- GaBAl6N8 in Cm: PET-OMAD-S (machine-learned potential) ΔE_f -1.25 eV atom⁻¹